With PBEsol (partly with r²SCAN force constants) + T-matrix, we obtain for an O atom occupying a C lattice site (O_{C}) in 4H-SiC (4H, hexagonal C site, charge state +2) (remark: not checked against measurements; the defect's scattering is probably a little low; a charged defect's resonance can depend on the cell's size) a lowest resonant phonon-scattering frequency (sharp or broad, from the scattering phase shifts) of 6.1 THz.